Computed values

| Formula | System | Method | Remark | Result |
|---|---|---|---|---|
| reaction Ru(C6H6)(tmm)(g) + 10 HCHO(g) → Ru(s) + 5 C2H2(g) + 10 CO(g) + 11 H2(g) | tmm: trimethylenemethane | ωB97M-V with measured sublimation enthalpies | this method missed its lab check | ΔHr at 298 K 9.00 eV |
| diffusion of the pair of substitutional Mo and a vacancy on Si sites along the (110) twin boundary in MnP-type NiSi | - | DFT (r2SCAN) | not checked against measurements | defect segregation energy with respect to bulk NiSi (negative = bound) -1.92 eV |
| hydroxylated w-ZnO(0001) with a bridging OH coverage of 5.6 nm⁻² | Si atom (bonded to 3 H, and to O of the surface) of intact adsorbed SiH4, coverage 0.92 per nm² | r2SCAN+rVV10 | the slab has an unscreened polarization field; at best metastable, as a reacted form is lower; a bond of the surface opens | length of the shortest silicon–hydrogen bond 1.49 Å; max. Si-H bond distance 1.56 Å; Si–O bond length to the surface 1.69 Å; height above the topmost non-hydrogen atom of the adsorbate-free surface 1.2 Å |
| amorphous-phase Na2Si2O5 | reaction Si-O + HF → Si-F + H-O of one molecule with one Si-O bond, at one 1.61 Å bond picked as typical, with the attacked Si bonded to 4 O, and the leaving O to 2 Si at an angle of 162° to the bond, in the product | r2SCAN+rVV10 | a learned potential made the glass; other bonds change too | q_Bader(attacked Si) 3.25 e; leaving O Bader charge -1.50 e; Bader charge q of the F from the incoming molecule -0.87 e; atoms-in-molecules (AIM) net charge of the transferred hydrogen 0.67 e |